DFT results

Task: estimate the MGGAC result for the PtB(11-20) surface (space group P-3m1, No. 164) (6.1 Å thick).
Answer: DOS near EF (about ±0.2 eV) 0.252 states/eV per atom

Task: estimate the GGA-PBEsol result for a neutral zinc vacancy defect in Fr2ZnTe2 (space group C2/c, No. 15) (30-atom host supercell).
Answer: net μ_spin per cell 2 μB and largest on-site spin moment 0.230 μB

Task: estimate the GAM result for the RbCaBrI2(010) surface (space group P21/m, No. 11) (9.2 Å thick).
Answer: calculated VBM–CBM gap 3.33 eV

Q: What does r²SCAN give for ordered Mg3In0.75Ga0.25 (space group P4/mmm, No. 123) (remark: doubtful)?
A: The DOS near EF (about ±0.4 eV) is 0.350 states/eV per atom.

In experiments on bulk SrTa2O6 (orthorhombic, Pnma), the band gap is 4.4 eV.
Q: What does HSEsol give for the SrTa2O6(010) surface (space group C2/m, No. 12) (3.9 Å thick)?
A: The calculated min. direct gap is 4.896 eV.

Q: What does HSE give for Sc4NiCu2Ga (space group R-3m)?
A: The DOS near EF (about ±0.4 eV) is 0.524 states/eV per atom.

Task: estimate the HSE result for the Hf2RuSi2(010) surface (space group C2/m, No. 12) (4.0 Å thick).
Answer: DOS near EF (about ±0.2 eV) 0.499 states/eV per atom

Task: estimate the DFT-LDA result for arsenic substituting for sulfur (site 2 of 2) in ordered AgInS1.5Te0.5 (space group C2, No. 5) (1 out of 12) (remark: doubtful: it includes the strain energy of another functional's geometry).
Answer: energy of substitution 1.78 eV

Q: What does GGA-PBEsol give for vanadium substituting for zirconium in ferroelectric orthorhombic ZrO2 (1 out of 16)?
A: The net μ_spin per cell is 1 μB and the largest on-site spin moment is 0.777 μB.

Q: What does MS0 give for CoNi7 (space group Fm-3m) (remark: doubtful: it includes the strain energy of another functional's geometry)?
A: The ΔE_mix vs. Fm-3m Ni and Fm-3m Co is -60.58 meV/atom.

Task: estimate the PET-MAD-S 1.6 (machine-learned potential) result for the HgPb2Br4(001) surface (space group C2/m, No. 12) (14.4 Å thick).
Answer: surface energy γ 0.13 J/m^2

Task: estimate the PBEsol+D3(BJ) result for SnZnTe2 (space group P63mc, No. 186).
Answer: mean atomic volume 31.1 A^3/atom

Task: estimate the vdW-DF-cx result for the Rb2CrCl4(100) surface (space group I4/mmm, No. 139) (9.9 Å thick).
Answer: work function 3.24 eV

Q: What does r2SCAN+D3(BJ) give for aluminum substituting for silicon in BaSi2 (space group P4332, No. 212) (1 out of 32)?
A: The energy of substitution is 0.38 eV.

Q: What does r²SCAN give for Hf2Ti6C5 (space group Cm, No. 8)?
A: The unit-cell parameter a is 10.78 angstrom, the b-axis lattice constant is 6.207 angstrom and the cell parameter along the c axis is 6.174 angstrom.

Q: What does rVV10 give for In5Ga3Se4S4 (space group P1)?
A: The unit-cell parameter a is 3.912 angstrom, the b-axis lattice constant is 6.791 angstrom and the cell parameter along the c axis is 16.80 angstrom.